Calculated properties

Task: estimate the HSE result for As₂Ge₂MoW (space group Cm).
Answer: volume per atom 16.6 Å3/atom

Task: estimate the DD-r2SCANH with spin-orbit coupling result for RhTa9O24 (space group P1).
Answer: calculated E_gap 3.77 eV

Q: What does r²SCAN give for SrAg2SiSe4 (space group Ama2)?
A: The formation energy per atom is -0.88 eV/atom.

Q: What does r²SCAN give for a (0001)-oriented AsSSc surface (space group P3m1)?
A: The surface energy per unit area is 0.05 J/m^2.

Q: What does r2SCAN+rVV10 give for the (100) surface of Tl3AsTe3 (space group P213)?
A: The ionization potential (IP) is 4.41 eV.

Task: estimate the r²SCAN result for HfMgO₈Sb₂ (space group Cmmm).
Answer: volume per atom 11.7 Å3/atom

Task: estimate the r2SCAN+U result for Mg3Ni4O8 (space group P1).
Answer: modulus of rigidity 101 GPa and modulus of elasticity in tension 253 GPa

Q: What does r2SCAN+U give for NpO₄Pr₂Se (space group R3̄m)?
A: The bulk modulus is 129 GPa.

Task: estimate the r²SCAN result for Cs₂LiO₄Ta (space group Cmc2₁).
Answer: modulus of rigidity 9 GPa and modulus of elasticity in tension 25 GPa

Q: What does r²SCAN give for a (112̄2)-oriented Al₄Zr₅ surface (space group P6₃/mcm)?
A: The surface energy per unit area is 1.74 J/m^2.

Task: estimate the r²SCAN result for Sb₁₂Sn₅Zn₆ (space group I4̄3m).
Answer: volume per atom 35.0 Å3/atom

Task: estimate the r²SCAN result for Hf3N4H (space group P4mm).
Answer: energy width ΔE of the transparent range above the lowest plasmon resonance 0.52 eV, width of the photon-energy range with indefinite permittivity 0.00 eV, chroma √(a*² + b*²) 20, color coordinate L* 39, CIELAB red–green component 0.00 and b* (yellowness/blueness) -20

Q: What does r2SCAN+rVV10 give for MgZn2P2 (space group P-3m1)?
A: The net magnetic moment μ is 0.00 μ_B/atom.

Q: What does r²SCAN give for a (011̄2)-oriented Ca₂InRh₃ surface (space group R3̄m)?
A: The work function Φ is 3.51 eV.

Q: What does r2SCAN+rVV10 give for BiPdSe₃Y₄ (space group R3m)?
A: The modulus of rigidity is 33 GPa and the modulus of elasticity in tension is 87 GPa.

Q: What does r²SCAN give for a (010)-oriented Cs₂GaNaOS₂ surface (space group P2₁/c)?
A: The surface energy per unit area is 0.26 J/m^2.